DFT results

| Compound | Symmetry | Theory | Remark | Product of bulk resistivity and electron mean free path, ρ₀λ, for constant mean free path [×10⁻¹⁶ Ω m²] |
|---|---|---|---|---|
| B2 PdAl | Pm-3m | TASK | not checked against measurements | 8.19 |